Computed values

optPBE-vdW run on Ag8Sb (I4/mmm), (110) surface, 12.3 Å film finished: work function = 4.52 eV
PBEsol+DMFT run on FeSc2SiGe (Imm2) finished: largest lasting moment of a d shell in the paramagnet = 0.416 μB, largest instantaneous moment of a d shell = 1.826 μB, mass enhancement of the quasiparticles = 1.268
LDA run on AgTlS (Pnma) finished: theoretical smallest direct gap = 0.302 eV
HSE06 run on Au₃Cu (Pm-3m), Re dopant on a Cu site, 1 of 8 replaced finished: density of states within about 0.4 eV of the Fermi level = 0.359 states/eV per atom
TASK run on MnRu₃(100) surface (Pmmn), 8.3 Å thick film (remark: doubtful) finished: work function = 4.38 eV
HISS run on Y₂FeIrGa₄(110) surface (Amm2), 8.9 Å thick film (remark: not the ground state) finished: theoretical band gap = 0.00 eV
HSE06 run on Au₂Cu(001) surface (I4/mmm), 11.0 Å thick film finished: density of states within about 0.2 eV of the Fermi level = 0.264 states/eV per atom
HSE06 run on Cd₂Zn₅S₆Se (R3m), neutral Se on the Zn site (site 1 of 5), 42-atom supercell, elemental reference states finished: formation energy = 3.90 eV
LDA run on GeSi5 (C2), neutral Si-on-Ge antisite, 48-atom cell, Ge-rich (remark: doubtful: it includes the strain energy of another functional's geometry) finished: formation energy = -0.03 eV
HSE03 run on In₃AsS₃ (Cm) finished: theoretical smallest direct gap = 1.084 eV, hole mass (harmonic mean over directions) = 0.605 m_e
HSE06 run on Ti₂NbMoSe₈ (Cm) finished: largest spin moment on one atom = 0.483 μB
LDA run on HfTaSi, (001) film, about 7 Å thick (on the ordered crystal's own axes) finished: theoretical band gap = 0.00 eV
PBEsol run on Au2Ag (I41/amd), neutral Ag-on-Au antisite (next to 4 Ag and 8 Au), 24-atom cell, Au-rich finished: formation energy = 0.08 eV
r²SCAN+rVV10 run on ZnTeO₃ (Pnma) finished: formation energy = -1.33 eV/atom [lab value: ZnTeO3 (Pbca): formation enthalpy = -717.4 kJ/mol (crystalline)]
r2SCAN run on AgCu₄Al₃ (P3m1), Au dopant on a Cu site (next to 6 Al and 6 Cu), with 6.25% gold finished: density of states within about 0.4 eV of the Fermi level = 0.276 states/eV per atom
PBEsol+DMFT run on Mn₆CN₂ (P-31m), neutral Mn-site vacancy, periodic cell with 27 atoms finished: largest lasting moment of a d shell in the paramagnet = 2.902 μB, largest instantaneous moment of a d shell = 3.263 μB
r2SCAN run on LaCo₂GeN (Cmcm) finished: longitudinal speed of sound in a polycrystal = 5.432 km/s, transverse speed of sound in a polycrystal = 2.985 km/s, elastic Debye temperature = 405.5 K
r2SCAN run on Ta3NbSe8 (P-3m1) finished: density of states within about 0.4 eV of the Fermi level = 0.495 states/eV per atom
r²SCAN+D3(BJ) run on 12H polytype of CdI₂ (P-3m1), two-dimensional (2D) nanosheet, thickness of 2 layers finished: cleavage energy = 0.19 J/m2
PBEsol run on Zr₄CN (I4₁md) finished: formation energy = -1.02 eV/atom
LDA run on WO₃ (P-42₁m), neutral W-site vacancy, periodic cell with 32 atoms finished: theoretical widest gap near the Fermi level = 1.532 eV, theoretical gap between filled and empty levels = 0.149 eV [lab value: WO3 (P21/c): band gap = 2.7 eV (n-type)]
HSE06 run on Ti₃Sn (Pm-3m), Ge dopant on a Sn site, 1 of 8 replaced finished: substitution energy = -0.38 eV
r²SCAN+rVV10 run on Y₂Ni₂Sn(010) surface (Immm), 11.1 Å thick film finished: density of states within about 0.2 eV of the Fermi level = 0.665 states/eV per atom
HSE06 run on La₂CoAg (P2₁/m) finished: density of states within about 0.2 eV of the Fermi level = 0.548 states/eV per atom